Computed values

subsurface interstitial S under the Si-terminated MnP-type RhSi(011) surface, axes b < a < c, 1.3 S atoms/nm², most stable site 2.15 to 4.3 Å deep; rev-vdW-DF2 (remark: a whole plane shifted sideways, so it may depend on the slab's size); height of the sulfur atom over the uppermost atoms of the pristine surface: -4.12 Å; closest sulfur–silicon contact distance: 2.09 Å; closest sulfur–rhodium contact distance: 2.21 Å; q_Bader(S): -0.67 e